Within TASK, manganese(II) oxide (space group Cmc2$_{1}$) (under biaxial strain of -3% in the (001) plane) is found to have a net magnetic moment of 0.00 μB/atom. FeWF$_{6}$ (space group Fm-3m) was studied in r2SCAN, where its net magnetic moment equals 0.25 μB/atom.